| crystal | symmetry | theory | incompressibility [GPa] |
|---|---|---|---|
| AgBaClO2 | No. 63 | r²SCAN+rVV10 | 41 |
| BeTcTi2 | No. 225 | DFT-r2SCAN | 170 |
| HfPdSi | No. 62 | DFT-r2SCAN | 181 |
| AgCaCl6U | No. 147 | r²SCAN+rVV10 | 51 |
| AuLiSe | No. 70 | r²SCAN+rVV10 | 38 |
| Cl4MgNa2 | No. 55 | DFT-r2SCAN | 30 |
| NiRe5 | No. 189 | DFT-r2SCAN | 367 |
| CaGaZn | No. 194 | DFT-r2SCAN | 50 |
| VWB2 | Amm2 | DFT-r2SCAN | 327 |
| GdPdZn | No. 189 | DFT-r2SCAN | 93 |
| BC2V3 | No. 63 | DFT-PBE | 279 |
| spinel MgSc2Se4 | No. 227 | r²SCAN+rVV10 | 65 |